am-InGaZnO4, O atom (bonded to 2 Ga and 1 Zn; 2.71 Å from the defect) at interstitial H (charge -1; as H on metal; nearest metals Ga at 1.9 Å, In at 1.9 Å, Ga at 3.2 Å, Ga at 3.2 Å and Ga at 3.4 Å)
functional: r²SCAN
remark: such values missed their lab check; a learned potential made the glass; usually not the lowest form at this charge; includes a lasting rearrangement of the glass
nuclear quadrupole coupling constant C_Q of ¹⁷O: 5.09 MHz
quadrupolar asymmetry parameter η_Q: 0.52